Q: What does r2SCAN give for an O atom (neighbours Ga at 1.78 Å (which has 4 O), Zn at 1.92 Å (4 O), Zn at 1.95 Å (5 O); 2.55 Å from the defect) at an O vacancy holding one H (charge -1; as H on metal; the missing O was bonded to 2 In, 1 Ga and 1 Zn; nearest metals Zn at 1.7 Å, Ga at 1.7 Å, In at 2.0 Å, In at 2.3 Å and Zn at 3.2 Å) in amorphous InGaZnO4 (cooled at 3 K/ps) (remark: not checked against measurements; a learned potential made the glass; it may ionize in a larger cell; metals trap two of the electrons, and in HSE06 such forms are almost never as stable as charge +1; without the cell's charged background, about 0.2 eV higher per unit of positive charge; with the core hole its sign may differ)?
A: The initial-state contribution to the O 1s binding energy shift from the average over O atoms in the defect-free film is -0.74 eV and the change in the atom's initial-state O 1s binding energy on introducing the defect is -0.72 eV.